Calculated properties

MgCrF$_7$ (Imma, No. 74)
functional: r2SCAN+U
remark: the crystal is unstable
energy to give off F2: 0.38 eV per molecule